Calculated properties

compound, symmetry, case, method, result
Sc4RhIn, P4/mmm, on the lattice of Hf4RhIn, r2SCAN+D3(BJ), D(E) averaged from about 0.2 eV below to about 0.2 eV above EF 0.470 states/eV per atom; spin polarisation of the electronic states near the Fermi level 11.02 %; max. atomic spin moment ms 0.562 Bohr magnetons
Ta4W2Ti3, P-3m1, on the lattice of Ta4W2Mo3, r2SCAN, D(E) averaged from about 0.2 eV below to about 0.2 eV above EF 1.366 states/eV per atom